First-principles data

formula; space group; method; remark; formation energy [eV/atom]
NiFe3; Cmmm, #65; GGA-PBEsol; -; 0.02
LiNi4Sc; F-43m, #216; SevenNet-l3i5 (machine-learned potential); -; -0.38
NbPt; Pm-3m; GGA-PBEsol; -; -0.28
Rb2Sc2Bi2Te; I4/mmm; optB88-vdW; -; -0.71
AlIn6As2Sb5; Cm, #8; SevenNet-0 (machine-learned potential); -; -0.16
SnCdPb6Se8; P2/m, #10; HSE; -; -0.58
BiHfBa2O6; C2/m, #12; SevenNet-l3i5 (machine-learned potential); -; -2.55
RhAuSe2; P6_3/mmc, #194; DFT-LDA; -; -0.23
Mn2B2Si; Cmmm, #65; GGA-PBEsol; -; -0.42
IrTeBr; P3m1, #156; r²SCAN; doubtful: it includes the strain energy of another functional's geometry; -0.42
PtZrHfS3Se3; Cm, #8; PET-OMAD-S+D3(BJ) (machine-learned potential); -; -1.11
ordered Cs0.5K1.5S; Fmmm, #69; r²SCAN; -; -1.23
MgPd3Cu2; P-3m1; PET-OMAD-S (machine-learned potential); -; -0.35
ScCs2Cl5; P4/mmm, #123; BLYP; -; -2.23
Al4Rh5Ti3; Pmm2, #25; BEEF-vdW; doubtful: it includes the strain energy of another functional's geometry; -0.75
Zn2Ag2Sr3As4; P-3m1, #164; optPBE-vdW; -; -0.75